[r2SCAN+rVV10] triclinic Y₃CuO₆ (No. 2): net magnetic moment μ = 0.0 μB/atom
[r2SCAN+rVV10] tetragonal NiMn₄S₅ (No. 87): net magnetic moment μ = 0.0 μB/atom